{"compound": "atomic Pb on a single HfS2 sheet (1T polytype, isolated adatom)", "method": "r2SCAN+rVV10", "remark": "this method missed its lab check on barriers; the search for paths was incomplete; may depend on the cell and k-mesh", "ΔE_hop, easy direction [eV]": 0.347}